Calculated properties

Formula	Space group	Case	observed	Functional	Remark	Result
MgPb2SnS4	P-1	-	-	r2SCAN+SOC	-	computed largest gap near EF 0.406 eV; computed E_LUMO − E_HOMO 0.406 eV
NbWMo2Si8	I4/mmm	-	-	r2SCAN-L	-	near-Fermi-level density of states (DOS, window half-width ≈ 0.4 eV) 0.235 states/eV per atom
ordered TaPtSi0.75Ge0.25	#8	-	-	DFT-PBEsol	-	V/N 15 Å^3/atom
MoLa2O6	#142	vanadium at the molybdenum position, substituted fraction x = 1/4	-	DFT-r2SCAN	-	a-axis lattice constant 5.796 Å; lattice parameter c 31.80 Å; mean dopant-site bond length (CN = 4) 1.728 Å; relative change in volume per atom -1.126 %
Hf5C4N	C2/m	(100) surface, 14.1 Å film	-	DFT-r2SCAN	-	computed Eg 0.0 eV
PtZrSSe3	#8	ultrathin sheet, number of layers: 1	-	DFT (LDA)	-	computed min. direct gap 0.717 eV
ordered PtSSe0.5Te0.5	#8	bismuth at the platinum position (Bi_Pt) (next to 1 S, 2 Se and 3 Te), substituted fraction x = 1/12	-	DFT (LDA)	doubtful: it includes the strain energy of another functional's geometry	ΔE_sub 1.1 eV
CuNiF6	#148	(11-20) facet, 7.3 Å thick	-	vdW-DF-cx	doubtful	electron affinity χ 8.7 eV
GaSnNaF6	#149	neutral native fluorine interstitial (F_i), 27 atoms/cell	-	DFT-r2SCAN	-	total magnetic moment per cell 1 μB; largest local spin magnetic moment μ_spin 0.228 μB
ZnPd6Zr	#123	neutral palladium-on-zinc antisite defect (Pd_Zn), relative to the pure elements, supercell of 32 atoms	-	SevenNet-l3i5 (machine-learned potential)	-	energy of formation 1.2 eV
ordered HgSe0.5S0.5	#8	-	-	DFT-PBEsol	-	Voigt–Reuss–Hill shear modulus 14.47 GPa; VRH Young's modulus 39.89 GPa; frequency of the highest optical mode at Γ in the computed cell 258.1 cm⁻¹; formation energy referenced to the P63mc phases of HgSe and HgS 5.408 meV atom⁻¹; Poisson's ratio (Voigt–Reuss–Hill average) 0.378; isotropic aggregate VP 3.067 km s⁻¹
ZnMg4Sr	#51	silver at the magnesium position (Ag_Mg) (next to 6 Mg, 4 Sr and 2 Zn), substituted fraction x = 1/16	-	DFT-r2SCAN	-	ΔE_sub 0.0 eV
Pt2Ru3W3	#47	neutral ruthenium-on-tungsten antisite defect (Ru_W) (next to 4 Pt, 4 Ru and 4 W), 32 atoms/cell	-	DFT-HSE06	-	near-Fermi-level density of states (DOS, window half-width ≈ 0.4 eV) 0.412 states/eV per atom
Si6GeSn5	#8	-	-	r2SCAN+SOC	-	near-Fermi-level density of states (DOS, window half-width ≈ 0.4 eV) 0.092 states/eV per atom
Ba2KO6I	#148	-	-	DFT-HSE06	-	computed largest gap near EF 4.886 eV; computed E_LUMO − E_HOMO 4.886 eV
Cu2AgPd3	#164	-	-	TM	doubtful: it includes the strain energy of another functional's geometry	E_form -0.1 eV/atom
ordered In0.2Al0.8As0.2Sb0.8	#160	(11-20) facet, 4.3 Å thick	-	DFT-r2SCAN	-	electron affinity χ 3.6 eV
ZnCaOS	#186	-	-	DFT-r2SCAN	-	V/N 17 Å^3/atom
Ni5Pt2Rh	#139	-	-	r2SCAN+rVV10	-	near-Fermi-level density of states (DOS, window half-width ≈ 0.4 eV) 1.116 states/eV per atom; electron spin polarization in an energy window around EF -56.02 %; largest local spin magnetic moment μ_spin 0.971 μB
Rh5ZrSc4	#123	(110) facet, 9.0 Å thick	-	DFT-PBEsol	-	workfunction 4.1 eV
GaCsSe2	#15	(001) facet, 11.3 Å thick	-	r2SCAN+SOC	-	computed min. direct gap 2.802 eV
NbSr4Sb3O14	#8	-	-	PBEsol0	doubtful: it includes the strain energy of another functional's geometry	formation energy referenced to the Cmc21 phases of Sr2Nb2O7 and Sr2Sb2O7 -7.100 meV atom⁻¹
Tl2PdF6	#225	(110) facet, 12.1 Å thick	-	DFT-HSE06	-	computed min. direct gap 3.792 eV
RhLaBN	#129	(001) facet, 14.9 Å thick	-	DFT-PBEsol	-	near-Fermi-level density of states (DOS, window half-width ≈ 0.2 eV) 0.239 states/eV per atom
CrLa2O6	#15	sulfur at the oxygen position (S_O) (site 3 of 3), substituted fraction x = 1/24	-	r2SCAN+rVV10	-	ΔE_sub 3.5 eV
Zr2Hf3C3N2	#8	sulfur at the carbon position (S_C) (site 1 of 3), substituted fraction x = 1/9	-	HSE12+SOC	-	near-Fermi-level density of states (DOS, window half-width ≈ 0.4 eV) 0.150 states/eV per atom
Ru2BaGe2	#70	(010) facet, 13.1 Å thick	-	r2SCAN+SOC	-	computed Eg 0.0 eV
Hg5SeTe4	Cm	-	-	BEEF-vdW	-	computed E_LUMO − E_HOMO 0.000 eV
SiSe2	#14	antimony at the selenium position (Sb_Se) (site 2 of 4), substituted fraction x = 1/16	undoped SiSe2 (phase not stated): band gap = 2.4 eV	HISS	doubtful	computed largest gap near EF 1.540 eV
CdPb2SeTe2	#156	(11-20) facet, 10.9 Å thick	-	MS1	-	VBM depth below vacuum 4.9 eV
Sn7Ge3Si4	#8	bismuth at the tin position (Bi_Sn) (site 3 of 7), substituted fraction x = 1/21	-	DFT (LDA)	-	near-Fermi-level density of states (DOS, window half-width ≈ 0.4 eV) 0.234 states/eV per atom
Pt8Mg	#139	(110) facet, 5.9 Å thick	-	DFT-HSE06	-	near-Fermi-level density of states (DOS, window half-width ≈ 0.2 eV) 0.646 states/eV per atom